First-principles data

Task: estimate the GGA-PBE result for the (111) surface of Pd (Fm-3m) (4.5 Å film).
Answer: electronic DOS in a window of about ±0.2 eV centered on the Fermi energy 2.486 states/eV per atom

Task: estimate the PBEsol+D3(BJ) result for the (001) face of CdSe (Fm-3m, #225) (d_slab = 17.2 Å) (remark: doubtful).
Answer: electronic DOS in a window of about ±0.2 eV centered on the Fermi energy 0.216 states/eV per atom

Task: estimate the GGA-PBE result for Sb2Te3 (Immm).
Answer: electronic DOS in a window of about ±0.2 eV centered on the Fermi energy 0.652 states/eV per atom

Task: estimate the LDA result for an atomically thin sheet of TaSTe (R3m, #160) (2 layers thick).
Answer: electronic DOS in a window of about ±0.2 eV centered on the Fermi energy 0.986 states/eV per atom